[r²SCAN+rVV10] N2 adsorbed on bare θ-TaN(0001), ending in Ta, coverage 1.12 per nm², intact (remark: the surface is metastable, as it has a lower form): shortest bond from adsorbate N to surface Ta = 2.09 Å, largest change in N-N bond length on adsorption = 0.285 Å